We ran DFT-HSE06 on Ag2ZrCl6 in R-3 and found that its calculated direct band gap is 4.08 eV and its calculated E$_g$ (with SOC) is 3.90 eV.
When orthorhombic Ag5 Au6 Ge1 in Immm, no. 71 is calculated with DFT-r2SCAN, the enthalpy of formation is -0.01 eV per atom.
When triclinic N3 Sr1 W1 in P1, no. 1 is calculated with DFT-r2SCAN, the effective mass of electrons along the crystallographic a axis is 0.57 m0, the electron effective mass at 9° from [011] is 2.5 m0 and the electron effective mass at 9° from [01−1] is 42 m0.
We ran r²SCAN+rVV10 on C2H8NO3P in P212121 and found that its carbon 2p occupation number per atom is 3.2, its DOS-weighted average of E − E$_{VBM}$ over occupied C 2p states is -3.80 eV, its hydrogen 1s occupation number per atom is 0.6, its DOS-weighted average of E − E$_{VBM}$ over occupied H 1s states is -5.09 eV, its phosphorus 3p occupation number per atom is 1.3 and its DOS-weighted average of E − E$_{VBM}$ over occupied P 3p states is -4.69 eV.
When Pd3Pt4 in Immm is calculated with DFT-r2SCAN, the absolute value of the spin moment μ$_S$ at the Pd site (SOC included) is 0.00 Bohr magnetons, the absolute value of the spin moment μ$_S$ at the Pt site (SOC included) is 0.00 Bohr magnetons and the total spin moment (SOC included) is 0.00 μB per formula unit.
We ran r²SCAN+U on tetragonal As1 Cu2 O4 in I4$_1$/amd, no. 141 and found that its avg. Bader vol. (Cu) is 10.4 Å^3, its avg. Bader vol. (As) is 7.9 Å^3 and its avg. Bader vol. (O) is 12.3 Å^3.
We ran DFT-r2SCAN on ThNbN3 in Cmcm and found that its volume per atom is 15.0 Å³/atom.
We ran DFT-r2SCAN on trigonal Al1 Er1 O6 Te1 in P-31c, no. 163 and found that its minimum aluminum–oxygen bond distance d$_{min}$ is 1.91 angstrom, its minimum tellurium–oxygen bond distance d$_{min}$ is 1.92 angstrom and its minimum erbium–oxygen bond distance d$_{min}$ is 2.27 angstrom.
When LaC2BrO6 in C2/c is calculated with DFT-HSE06, the calculated direct band gap is 5.01 eV and the calculated E$_g$ (with SOC) is 4.93 eV.
When TaVW6 in Cmmm is calculated with DFT-r2SCAN, the DOS at E$_F$ with SOC is 0.33 per eV per atom and the spin-orbit-corrected cohesive energy E$_{coh}$ is 7.29 eV per atom.
When rhombohedral Ni7 Y3 Zn2 in R-3m, no. 166 is calculated with DFT-r2SCAN, the Zn-site V$_{zz}$ is -5.70 ×10²¹ V/m², the (V$_{xx}$ − V$_{yy}$)/V$_{zz}$ at the Zn site is 0.00, the absolute value of eQV_zz/h at the zinc nucleus is 16.8 MHz and the highest nuclear quadrupole resonance frequency of zinc is 5.05 MHz.
We ran r²SCAN+rVV10 on ZrSe2Br2 in C2/m and found that its effective mass of holes in a direction inclined at 5° to [101] is 0.88 m0, its effective mass of holes in a direction inclined at 3° to [10−1] is 4.1 m0 and its m$_h$* along b is 21 m0.
When Ba2Cu3AuAs4 in P-4m2 is calculated with DFT-r2SCAN, the volume per atom is 20.7 Å³/atom.
We ran r²SCAN+rVV10 on monoclinic Cr1 F2 S6 in C2/m, no. 12 and found that its volume per atom is 18.5 Å³/atom.
We ran DFT-r2SCAN on MoSb2S in C2/m and found that its CIELAB lightness L* is 75, its CIELAB a* is -1, its b* coordinate in CIELAB colour space is -1 and its chroma C* is 1.
We ran r²SCAN shifted to the HSE06 gap + spin-orbit coupling on orthorhombic B3 Ba3 Cl1 O9 Pb2 in C222$_1$, no. 20 and found that its index of refraction for a-polarized light (589 nm) is 1.96, its n (E ∥ b, λ = 589 nm) is 1.96 and its n (E ∥ c, λ = 589 nm) is 1.95.
When K2AsP2 in Fmmm is calculated with r²SCAN+rVV10, the effective mass of electrons along the crystallographic a axis is 0.54 m0, the electron effective mass m$_e$* along the c direction is 1.1 m0 and the electron effective mass along b is 2.9 m0.
When Sc4Co2Sn5 in P2/m is calculated with DFT-r2SCAN, the largest sphere-integrated spin magnetic moment is 1.05 Bohr magnetons.
When ZrP2Se6 in P42/m is calculated with r²SCAN+rVV10, the volume per atom is 27.0 Å³/atom.
When monoclinic C3 Si3 Ta2 Ti4 in C2/c, no. 15 is calculated with DFT-r2SCAN, the worst-axis resistivity scaling figure of merit ρ$_0$ × λ is 17.5 ×10⁻¹⁶ Ω m².
We ran r²SCAN+rVV10 on Sn-119 Moessbauer spectrometry of tetragonal Cl3 Cs2 I1 Sn1 in I4mm, no. 107 and found that its Sn isomer shift δ (vs. CaSnO$_3$ or SnO$_2$) is 4.18 mm/s, its quadrupole splitting (QS) at the Sn site is 0.31 mm/s, its Sn-site V$_{zz}$ is -3.78 ×10²¹ V/m² and its (V$_{xx}$ − V$_{yy}$)/V$_{zz}$ at the Sn site is 0.00.
We ran DFT-r2SCAN on Mg15Fe in P-6m2 and found that its calculated band gap E$_g$ is 0.00 eV.
We ran r²SCAN+rVV10 on orthorhombic Ca1 Li1 S4 U1 in Imma, no. 74 and found that its absolute value of the spin moment μ$_S$ at the U site (SOC included) is 1.08 Bohr magnetons.
When monoclinic As2 Ca1 O8 Sn1 in C2/m, no. 12 is calculated with DFT-r2SCAN, the bulk modulus B is 65 GPa.